Computed values

Calculations on IrCl adsorbed on Ir(111) precovered with 7.8 CO per nm² (1.03 nm² cell) with rev-vdW-DF2 (remark: the layer rearranges into a higher form than its reference, and a lower one may exist) yield a shortest bond from adsorbate Ir to surface Ir of 2.46 Å and a Ir-Cl bond length within the adsorbate of 2.19 Å.